When the (11-20) surface of Sc₄InGeC₂ (space group P-6m2) (slab thickness = 8.2 Å) is calculated with LDA, the work function is 3.1 eV. When the (001) surface of La₈Al₂Ge (space group C2/m) (slab thickness = 6.7 Å) is calculated with PBEsol, the work function is 3.1 eV. We ran r2SCAN+SOC on the (010) surface of WRu₆Al₅ (space group Cmmm) (slab thickness = 6.3 Å) and found that its work function is 4.7 eV. When the (110) surface of ZrRuFeSn (space group F-43m) (slab thickness = 11.1 Å) is calculated with r2SCAN (remark: doubtful), the work function is 4.1 eV. When the (001) surface of Sc₅CN₄ (space group I4/m) (slab thickness = 9.0 Å) is calculated with r2SCAN, the work function is 4.2 eV. When the (001) surface of LaZr8 (space group I4/mmm) (4.5 Å film) is calculated with r2SCAN+SOC, the work function is 3.6 eV. When the (110) surface of ordered Hf₀.₅Ti₁.₅Pd (space group P4mm) (slab thickness = 8.8 Å) is calculated with PBEsol, the work function is 4.0 eV. We ran PBEsol on the (010) surface of BaAg₂InSn (space group Imm2) (slab thickness = 9.6 Å) and found that its work function is 3.4 eV.